DFT results

PBE0-D3(BJ)//ωB97X-D3(BJ) run on gas-phase dissociative electron attachment e⁻ + InH3(OMe2) → InH3⁻ + Me2O (remark: not checked against measurements) finished: thermodynamic threshold energy at 0 K = -0.06 eV
ωB97M-V//ωB97X-D3(BJ) run on gas-phase dissociative electron attachment e⁻ + Hacnac → CH3NHC(CH)CH3 + CH3CO⁻, parent molecule: 4-methylamino-3-penten-2-one (remark: not checked against measurements) finished: thermodynamic threshold energy at 0 K = 4.23 eV
r2SCAN-D4//ωB97X-D3(BJ) run on gas-phase dissociative electron attachment e⁻ + SiCpF3 → SiF3⁻ + Cp (remark: not checked against measurements) finished: thermodynamic threshold energy at 0 K = 1.07 eV
CCSD(T)//ωB97X-D3(BJ) run on the gas-phase ion-pair formation e⁻ + SnMeI → SnMe⁺ + I⁻ + e⁻ (remark: not checked against measurements) finished: thermodynamic threshold energy at 0 K = 6.58 eV
CCSD(T)//ωB97X-D3(BJ) run on the gas-phase ion-pair formation e⁻ + CF2ClI → CF2Cl⁺ + I⁻ + e⁻ (remark: not checked against measurements) finished: thermodynamic threshold energy at 0 K = 7.62 eV
ωB97M-V//ωB97X-D3(BJ) run on the gas-phase dissociative ionization e⁻ + RhFCl → RhF⁺ + Cl + 2 e⁻ (remark: not checked against measurements) finished: thermodynamic threshold energy at 0 K = 12.59 eV
ωB97M-V//ωB97X-D3(BJ) run on dissociative electron ionisation of an isolated IrH(PF3)4 molecule giving neutral Ir(PF3)4, H⁺ and 2 outgoing electrons (remark: not checked against measurements) finished: thermodynamic threshold energy at 0 K = 17.10 eV
ωB97M-V//ωB97X-D3(BJ) run on dissociative electron ionisation of an isolated AlBrI2 molecule into AlBrI⁺, atomic iodine and 2 outgoing electrons (remark: not checked against measurements) finished: thermodynamic threshold energy at 0 K = 10.64 eV
r2SCAN-D4//ωB97X-D3(BJ) run on F atom elimination from TiF2(OH) upon gas-phase electron capture to leave the TiF(OH)⁻ anion (remark: not checked against measurements) finished: thermodynamic threshold energy at 0 K = 5.94 eV
ωB97M-V//ωB97X-D3(BJ) run on the gas-phase dissociative ionization e⁻ + ZrCl3(NHMe) → ZrCl3 + NHMe⁺ (rearranged) + 2 e⁻ (remark: not checked against measurements) finished: thermodynamic threshold energy at 0 K = 9.95 eV
r2SCAN-D4//ωB97X-D3(BJ) run on the gas-phase dissociative ionization e⁻ + MoCl5(SH) → MoCl4(SH) + Cl⁺ + 2 e⁻ (remark: not checked against measurements) finished: thermodynamic threshold energy at 0 K = 14.37 eV
ωB97M-V//ωB97X-D3(BJ) run on gas-phase dissociative electron attachment e⁻ + GaMe2(acac) → GaMe2⁻ + acac, acac: acetylacetonato (remark: not checked against measurements) finished: thermodynamic threshold energy at 0 K = 3.69 eV
B2GP-PLYP-D3(BJ)//ωB97X-D3(BJ) run on the gas-phase dissociative ionization e⁻ + SnCl2 → SnCl + Cl⁺ + 2 e⁻ (remark: not checked against measurements) finished: thermodynamic threshold energy at 0 K = 16.79 eV
PBE0-D3(BJ)//ωB97X-D3(BJ) run on electron-induced dipolar dissociation of gaseous TeBr2 into Br⁻ and TeBr⁺ (remark: not checked against measurements) finished: thermodynamic threshold energy at 0 K = 7.48 eV
PBE0-D3(BJ)//ωB97X-D3(BJ) run on the gas-phase dissociative electron attachment e⁻ + Ta(NEt)H3 → Ta(NEt)H2⁻ + H (remark: not checked against measurements; a ground state's spin is unsure) finished: thermodynamic threshold energy at 0 K = 2.50 eV
PBE0-D3(BJ)//ωB97X-D3(BJ) run on the gas-phase dissociative electron attachment e⁻ + BCl(NEt2) → B(NEt2) + Cl⁻ (remark: not checked against measurements) finished: thermodynamic threshold energy at 0 K = 0.51 eV
CCSD(T)//ωB97X-D3(BJ) run on the gas-phase dissociative ionization e⁻ + BF2I → BFI + F⁺ + 2 e⁻ (remark: not checked against measurements) finished: thermodynamic threshold energy at 0 K = 24.42 eV
r2SCAN-D4//ωB97X-D3(BJ) run on gas-phase ion-pair formation e⁻ + SeCl(NMe2) → SeCl⁻ + NMe2⁺ + e⁻ (remark: not checked against measurements; a ground state's spin is unsure; the ion is taken intact, though it has a lower isomer) finished: thermodynamic threshold energy at 0 K = 8.46 eV
B2GP-PLYP-D3(BJ)//ωB97X-D3(BJ) run on the gas-phase dissociative ionization e⁻ + BMe2(StBu) → BMe(StBu)⁺ + CH3 + 2 e⁻ (remark: not checked against measurements) finished: thermodynamic threshold energy at 0 K = 10.04 eV
r2SCAN-D4//ωB97X-D3(BJ) run on the gas-phase dissociative ionization e⁻ + SiMe3(iBu) → SiMe3⁺ + iBu + 2 e⁻ (remark: not checked against measurements) finished: thermodynamic threshold energy at 0 K = 9.73 eV
PBE0-D3(BJ)//ωB97X-D3(BJ) run on the gas-phase dissociative ionization e⁻ + WF3Cl → WF2Cl⁺ + F + 2 e⁻ (remark: not checked against measurements; a ground state's spin is unsure) finished: thermodynamic threshold energy at 0 K = 13.30 eV
ωB97M-V//ωB97X-D3(BJ) run on dissociative electron ionisation of an isolated IrO2F molecule into IrOF⁺, atomic oxygen and 2 outgoing electrons (remark: not checked against measurements; unsure, as CCSD(T) disagrees) finished: thermodynamic threshold energy at 0 K = 14.61 eV
B2GP-PLYP-D3(BJ)//ωB97X-D3(BJ) run on dissociation of an isolated OsS3 molecule into OsS2 and S⁻ upon capture of a free electron (remark: not checked against measurements) finished: thermodynamic threshold energy at 0 K = 3.29 eV
r2SCAN-D4//ωB97X-D3(BJ) run on electron-induced dipolar dissociation of gaseous FeF(CO)3 into F⁻ and Fe(CO)3⁺ (remark: not checked against measurements; a ground state's spin is unsure) finished: thermodynamic threshold energy at 0 K = 8.74 eV
r2SCAN-D4//ωB97X-D3(BJ) run on gas-phase dissociative ionization e⁻ + GeMe3I → GeMe2I + CH3⁺ + 2 e⁻ (remark: not checked against measurements) finished: thermodynamic threshold energy at 0 K = 13.20 eV
CCSD(T)//ωB97X-D3(BJ) run on dissociation of an isolated COS molecule into CS and O⁻ upon capture of a free electron (remark: not checked against measurements) finished: thermodynamic threshold energy at 0 K = 5.42 eV
ωB97M-V//ωB97X-D3(BJ) run on O atom elimination from MoO2Cl(NH2) upon gas-phase electron capture to leave the MoOCl(NH2)⁻ anion (remark: not checked against measurements; unsure, as CCSD(T) disagrees) finished: thermodynamic threshold energy at 0 K = 4.60 eV
B2GP-PLYP-D3(BJ)//ωB97X-D3(BJ) run on gas-phase dissociative electron attachment e⁻ + TaCl3(OtBu) → TaCl2(OtBu) + Cl⁻ (remark: not checked against measurements) finished: thermodynamic threshold energy at 0 K = 0.83 eV
r2SCAN-D4//ωB97X-D3(BJ) run on the gas-phase dissociative electron attachment e⁻ + AlCl2Br → AlCl2 + Br⁻ (remark: not checked against measurements) finished: thermodynamic threshold energy at 0 K = 0.86 eV
B2GP-PLYP-D3(BJ)//ωB97X-D3(BJ) run on EI fragmentation LuF + e⁻ → F⁺ + Lu + 2e⁻ in the gas phase (remark: not checked against measurements; includes a large, rough spin-orbit shift; an atom's spin-orbit lowering may be too small) finished: thermodynamic threshold energy at 0 K = 24.79 eV
r2SCAN-D4//ωB97X-D3(BJ) run on fragmentation of gaseous ZrCl3(OCH2CF3) into ZrCl3 and OCH2CF3⁻ upon electron capture (remark: not checked against measurements) finished: thermodynamic threshold energy at 0 K = 2.47 eV
r2SCAN-D4//ωB97X-D3(BJ) run on gas-phase dissociative electron attachment e⁻ + GaBr3(py) → GaBr2(py)⁻ (as loosely held pieces) + Br, py: pyridine (remark: not checked against measurements) finished: thermodynamic threshold energy at 0 K = 1.49 eV